First-principles data

Calculations on Ta2MgO3N2 (space group C2/m, no. 12) with r2SCAN with independent particles and HSE06's gap yield an ion-clamped dielectric constant within the independent-particle approximation (IPA) of 5.99, a constringence of 11.7, a variation of the optical absorption onset with polarisation of 0.81 eV, a photovoltaic efficiency limit for an absorber thickness of 500 nm of 5.7 % and an α at λ = 589 nm of 0.00 per μm.